First-principles data

stibnite diantimony trisulfide, substitutional In impurity at the Sb site (InSb), 4c site, 5-fold coordinated by sulfur, average site–S distance 2.70 Å; hybrid DFT (HSE06); shortest In–S bond length, q = 0 2.48 angstrom; displacement of In from the lattice site in charge state 0 0.39 angstrom; shortest In–S bond length, q = -2 2.88 angstrom; displacement of In from the lattice site in charge state -2 0.47 angstrom